Computed values

Compound  Space group  Case  Functional  Result  measured
Cu2AuO3  P4_2/mmc, no. 131  -  the learned potential PET-MAD, at its own relaxed structure and not DFT's  V0 (MLIP-relaxed structure) 12.01 A^3/atom; formation energy ΔEf with structures relaxed and evaluated by a machine-learned interatomic potential -0.417 eV/atom; MLIP energy above competing phases (MLIP-relaxed structures) 121 meV/atom  -
Ti4N5  I4/m, no. 87  (100) face  DFT (r2SCAN)  surface energy σ 1.47 J m-2  -
Sc2Re  I4/mcm, no. 140  -  DFT (r2SCAN)  crystallographic density Dx 7.42 g/cm³; E_coh 5.27 eV/atom; total DOS at the Fermi energy 0.862 per eV per atom  -
FeTi2O6  P4_2/mnm, no. 136  -  r²SCAN+U  crystallographic density Dx 4.40 g/cm³; energy above the convex hull of competing phases 92 meV/atom  -
W5Mn2B6  Amm2, no. 38  -  DFT (r2SCAN)  incompressibility 282 GPa  -
Mn2NbSi  Fm-3m  double counting: fixed, bands: pbesol, kelvin: 600  PBEsol+DMFT at 600 K with a fixed double counting  magnetic-ion contribution to the states at the poorer edge of the DMFT gap (0 if there is no gap or a wide band sets it) 0.00 %  -
Nb2MoO6  Pbcn, no. 60  -  DFT (r2SCAN)  formation energy -2.58 eV/atom  -
Mo4Fe4AlSi3  Pm  -  DFT (r2SCAN)  formation energy -0.23 eV/atom  -
ScFeAsTe  P3m1  -  DFT (r2SCAN)  noncollinear stabilization energy relative to the most stable collinear configuration 0.0 meV per magnetic atom; noncollinear stabilization energy with the crystal structure held fixed 0.0 meV per magnetic atom; E(lowest coplanar or collinear) − E(noncoplanar) 0.0 meV per magnetic atom; energy gain ΔE of the lowest spin order identified, collinear or noncollinear, vs. the candidate's own order 0.0 meV per magnetic atom; net magnetisation per magnetic atom with non-collinear spins allowed 0.00 Bohr magnetons; net magnetization μ₀M with unconstrained spin directions 0.00 T  -
LaVF7  P2_1/c, no. 14  -  r²SCAN+U+rVV10  calculated min. direct gap 1.46 eV  -
Y2MgS4  I-4m2, no. 119  -  r²SCAN+rVV10  volume per atom 22.2 A^3/atom  -
CuAlSn2  Cmce, no. 64  -  DFT (r2SCAN)  formation energy -0.02 eV/atom  -
Rh2O3(II)-type Fe2O3  Pbcn  -  DFT (r2SCAN)  formation energy -1.62 eV/atom  Fe2O3 (R-3c): formation enthalpy -825.5 kJ/mol (298 K)
Pt9SiP20  P2_1/c, no. 14  -  r²SCAN+rVV10  formation energy -0.73 eV/atom  -
VCr3Al2  P4mm  -  DFT (r2SCAN)  rigidity modulus 102 GPa; Young's modulus 235 GPa  -
Nd2PdBi  C2/c, no. 15  NM calculation  DFT (r2SCAN)  volume per atom 28.7 A^3/atom  -